DFT results

Within rev-vdW-DF2 on r²SCAN+rVV10 geometries, single Ta atom on freestanding pristine monolayer 1H-MoS2 (remark: the same calculation in r2SCAN+rVV10 missed its lab check) is found to have an energy relative to the free atom (at the transition state for passing through) of -1.30 eV.

Within r²SCAN+rVV10, single Co atom on free-standing ML h-BN with an N-rich 5-7 tilt grain boundary (N-N bonds, misorientation 21.8°) (remark: this method missed its lab check; the highest hop lies on one face, not in the crossing) is found to have an energy relative to the free atom (at the transition state for passing through) of 0.48 eV, an energy relative to bulk Co (at the transition state for passing through) of 5.37 eV and an energy relative to an adatom on the pristine sheet (at the transition state for passing through) of 1.23 eV.

Within RPBE on r²SCAN+rVV10 geometries, one Pd atom on a free-standing pristine HfS2 monolayer with the octahedral 1T structure (remark: the same calculation in r2SCAN+rVV10 missed its lab check; may not be converged) is found to have an energy relative to the free atom (at the transition state for passing through) of 0.23 eV.

Within rev-vdW-DF2 on r²SCAN+rVV10 geometries, one Zr atom on an ideal, vacancy-free GaS ML membrane (freestanding) (remark: the same calculation in r2SCAN+rVV10 missed its lab check; the atom pulls one of the sheet's from its place) is found to have an energy relative to the free atom (at the transition state for passing through) of -2.72 eV.

Within r²SCAN+rVV10, one Mn atom on free-standing monolayer 1T-SnS2 with two S vacancies, one in each face and as close as they can be (remark: this method missed its lab check) is found to have an energy relative to the free atom (at the transition state for passing through) of -1.83 eV, an energy relative to bulk Mn (at the transition state for passing through) of 1.62 eV and an energy relative to an adatom on the pristine sheet (at the transition state for passing through) of 1.44 eV.

Within RPBE on r²SCAN+rVV10 geometries, one Ta atom on free-standing monolayer 1T-PtS2 with one S vacancy in the upper face (remark: the same calculation in r2SCAN+rVV10 missed its lab check; may not be converged) is found to have an energy relative to the free atom (at the transition state for passing through) of -3.44 eV.

one C atom on free-standing monolayer h-BN with a divacancy was studied in r²SCAN+rVV10 (remark: r2SCAN+rVV10 missed the one such barrier measured; the top is a crossing of two spin states, not a saddle), where its energy relative to the free atom (at the transition state for passing through) equals -8.62 eV.

one Mo atom on free-standing monolayer 1H-MoS2 with Nb in place of one Mo was studied in RPBE on r²SCAN+rVV10 geometries (remark: the same calculation in r2SCAN+rVV10 missed its lab check), where its energy relative to the free atom (at the transition state for passing through) equals 0.60 eV and its energy relative to an adatom on the pristine sheet (at the transition state for passing through) equals 1.42 eV.